First-principles data

r2SCAN+D3(BJ) gives In<sub>4</sub>PAs<sub>2</sub>Sb (space group I-42m, tetragonal) (remark: doubtful: the gap is so narrow that the bands may be inverted) a hole eff. mass (directional harmonic avg.) of 0.060 m₀.
r2SCAN+D3(BJ) predicts that Zr<sub>2</sub>SSe<sub>3</sub> (space group Pmn2<sub>1</sub>, orthorhombic) has a hole eff. mass (directional harmonic avg.) of 0.314 m₀.
r²SCAN predicts that Li5CuO4 (space group C2/m) (remark: doubtful) has a hole eff. mass (directional harmonic avg.) of 3.564 m₀.
mTASK predicts that Ca<sub>3</sub>MgSO<sub>3</sub> (space group Amm2, orthorhombic) has a hole eff. mass (directional harmonic avg.) of 0.804 m₀.
GGA-PBEsol gives YAgSe<sub>2</sub> (space group P-3m1, trigonal) a hole eff. mass (directional harmonic avg.) of 0.281 m₀, a G<sub>Hill</sub> of 22.15 GPa, a modulus of elasticity (Hill average) of 59.95 GPa, an elastic stiffness coefficient c<sub>11</sub> of 106.5 GPa and an elastic stiffness coefficient c<sub>12</sub> of 48.17 GPa.
optPBE-vdW predicts that NaLuPo<sub>2</sub> (space group R-3m, rhombohedral) has a hole eff. mass (directional harmonic avg.) of 0.198 m₀.
GGA-PBEsol predicts that RbLiBr<sub>2</sub> (space group Immm, orthorhombic) (remark: doubtful) has a hole eff. mass (directional harmonic avg.) of 1.095 m₀, a polycrystalline transverse sound velocity of 1.237 km s⁻¹ and a Debye temperature Θ<sub>D</sub> from the average sound velocity of 132.5 K.
HISS predicts that Rb<sub>2</sub>TiCl<sub>4</sub>Br<sub>2</sub> (space group I4/mmm, tetragonal) (remark: doubtful) has a hole eff. mass (directional harmonic avg.) of 1.456 m₀.
TASK gives NaLiTeF<sub>6</sub> (space group P312, trigonal) a hole eff. mass (directional harmonic avg.) of 2.464 m₀.
BEEF-vdW predicts that Lu<sub>3</sub>ScH<sub>4</sub>O<sub>4</sub>Se<sub>4</sub> (space group Cm, monoclinic) (remark: doubtful) has a hole eff. mass (directional harmonic avg.) of 0.742 m₀.
GGA-PBEsol predicts that Zr<sub>2</sub>Pt<sub>2</sub>GaBi (space group I-42d, tetragonal) has a hole eff. mass (directional harmonic avg.) of 0.506 m₀.
LDA gives silicon diselenide (SiSe<sub>2</sub>) (space group P-4m2, tetragonal) (remark: doubtful) a hole eff. mass (directional harmonic avg.) of 0.730 m₀.
LAK predicts that BaSrCa<sub>2</sub>Zr<sub>2</sub>Ti<sub>2</sub>O<sub>12</sub> (space group R3m, rhombohedral) has a hole eff. mass (directional harmonic avg.) of 1.440 m₀.
r2SCAN+D3(BJ) predicts that In<sub>2</sub>Al<sub>3</sub>Ga<sub>3</sub>Te<sub>4</sub>S<sub>4</sub> (space group Cm, monoclinic) (remark: doubtful: the gap is so narrow that the bands may be inverted) has a hole eff. mass (directional harmonic avg.) of 0.302 m₀.
MS1 gives Mg6SeS5 (space group Pm) a hole eff. mass (directional harmonic avg.) of 0.905 m₀ and an energy relative to the composition-weighted average of MgSe and MgS in their R3m forms of 5.217 meV atom⁻¹.
GGA-PBEsol gives MgPb<sub>3</sub>S<sub>3</sub>Se (space group Cm, monoclinic) a hole eff. mass (directional harmonic avg.) of 0.211 m₀, a G<sub>Hill</sub> of 30.17 GPa, a modulus of elasticity (Hill average) of 76.94 GPa, a Poisson's ratio ν<sub>H</sub> in the Hill approximation of 0.275 and a polycrystalline P-wave velocity of 3.731 km s⁻¹.